Simulation summary

monoclinic CoCaLiF6 (Cc, No. 9) was studied in PBE+U, where its mean atomic volume equals 12.6 Å^3/atom.
orthorhombic In8AuSb (C222, No. 21) was studied in DFT-r2SCAN, where its density of electronic states g(E) within roughly 0.2 eV on either side of the Fermi level equals 0.420 states/eV per atom.
hexagonal Mo3ReS8 (P-6m2, No. 187) was studied in DFT-PBEsol, where its density of electronic states g(E) within roughly 0.4 eV on either side of the Fermi level equals 0.253 states/eV per atom.
MnNiP (P-62m) (+2.4% biaxial strain in the (10-10) plane, other dimensions held) was studied in PET-OMat-S (machine-learned potential), where its energy relative to the unstrained structure equals 11.78 meV per atom and its average in-plane stress (tensile positive) equals 6.378 GPa.
Within DFT-PBEsol, half-Heusler IrMnSb (F-43m) (+0.75% biaxial strain in the (111) plane) is found to have an a of 6.045 Å, a volumetric mass density of 11.10 g/cm3, an avg. NN distance r_NN of 2.603 Å, a minimum first-shell distance around Mn of 2.598 Å, a longest Mn–X distance (X = first-shell neighbor) of 2.624 Å and an out-of-plane strain ε_⊥ for the (111) orientation of -0.790 %. In experiments on unstrained IrMnSb (C1_b half-Heusler, F-43m), a = 6.164 Å (298 K).
monoclinic Sn4CuAg11 (Pm, No. 6) (ε_biax = -2% in the (001) plane) was studied in DFT-PBE, where its mean atomic volume equals 18.8 Å^3/atom.
hexagonal Ag3Cd3AsP2 (P-6, No. 174) was studied in PET-OMAD-S (machine-learned potential), where its lowest zone-center optical phonon frequency (negative if imaginary) equals -80.33 cm-1.
Within DFT-PBE, rhombohedral MnNb (R-3m, No. 166) is found to have an a of 2.987 Å, a cell length c of 11.58 Å, a volumetric mass density of 8.231 g/cm3 and an avg. NN distance r_NN of 2.588 Å.
hexagonal MoSeTe (P-6m2, No. 187) was studied in HSE03, where its calculated bandgap energy equals 0.79 eV.
Within GLLB-SC, Ta3N5 (Imm2) (-1.5% biaxial strain in the (001) plane) is found to have a hole eff. mass (directional harmonic avg.) of 0.508 m_e.
trigonal Hf3S4Se2 (P3m1, No. 156) was studied in PET-MAD-S 1.6+D3(BJ) (machine-learned potential), where its formation energy equals -1.78 eV atom⁻¹.
Within GFN1-xTB (tight binding), hexagonal ordered Ge0.75Si0.25 (P63mc, No. 186) (remark: without LO-TO splitting) is found to have an ω_max(Γ) of 323 cm-1.
TaMo6 (Fmmm) (+2% uniaxial strain along [010]) was studied in PET-MAD-S 1.6 (machine-learned potential), where its mean atomic volume equals 16.2 Å^3/atom.
Within rigid-ion Morse (force field), wurtzite ZnO (P63mc) (+3% biaxial strain in the (11-20) plane) is found to have an energy relative to the unstrained structure of 11.61 meV per atom and an average in-plane stress (tensile positive) of 5.617 GPa.
Within MACE-MPA-0 (machine-learned potential), hexagonal ScIn2P2Bi (P-6m2, No. 187) (remark: doubtful: it includes the strain energy of another functional's geometry) is found to have a formation energy of 0.03 eV atom⁻¹.
InGa5S6 (Cm) was studied in PET-MAD-S 1.6+D3(BJ) (machine-learned potential), where its formation energy equals -0.82 eV atom⁻¹.